Simulation summary

With HSEsol, we obtain for TlGe₂Te₃ (C2/m) a net moment of 0.00 μB per atom.

With GGA-PBE, we obtain for Ni₂Lu₇Te₂ (Imm2) a net moment of 0.00 μB per atom.